First-principles data

Formula; System; Theory; Remark; In 1s BE shift (initial state only) vs. mean In BE of the defect-free film [eV]; Change in the atom's initial-state In 1s binding energy on introducing the defect [eV]
a-InGaZnO (In:Ga:Zn = 3:1:2); "In atom (with a share of the trapped electrons; neighbours O at 2.28, 2.30, 2.30 and 2.45 Å; nearest metal Zn at 3.21 Å; 1.8 Å from the defect) at an O vacancy with one H 2.1 Å away (charge -1; as H on metal; the missing O was bonded to 3 In; the metals nearest to the vacant site are In at 1.8 Å, In at 2.1 Å, In at 2.5 Å, In at 3.7 Å and In at 3.7 Å)"; r2SCAN; "not checked against measurements; a learned potential made the glass; the structure isn't a minimum in HSE06; it may ionize in a larger cell; metals trap two of the electrons, and in HSE06 such forms are almost never as stable as charge +1; without the cell's charged background, about 0.2 eV higher per unit of positive charge; with the core hole its sign may differ"; 0.09; 0.36